First-principles data

Calculations on a substitutional copper impurity at the chromium site in Cr6AlP [Pm-3] (1/24 substitution) with DFT (LDA) yield an electronic density of states near the Fermi level (within about 0.4 eV) of 0.763 states/eV per atom.